Calculated properties

HSE06 on r2SCAN geometries run on amorphous InGaZnO4, O atom (neighbours Ga at 1.89 Å (which has 4 O), Zn at 1.93 Å (4 O), In at 2.02 Å (4 O); 3.0 Å from the defect) at an O vacancy holding one H (charge 0; as H on metal; the missing O was bonded to 2 In, 1 Ga and 1 Zn; nearest metals In at 1.9 Å, In at 2.1 Å, Zn at 2.2 Å, Ga at 3.3 Å and Ga at 3.4 Å) (remark: a learned potential made the glass; it may ionize in a larger cell; this form is never the stable one in HSE06) finished: site-projected s spin magnetisation (PAW sphere) = 0.005 electrons, atomic p spin population (PAW sphere) = 0.051 electrons